Q: What does PBEsol+D3(BJ) give for GaAlO3 in R-3, #148 (remark: doubtful: it includes the strain energy of another functional's geometry)?
A: The ΔE relative to the R32 configuration is -4.634 meV atom⁻¹.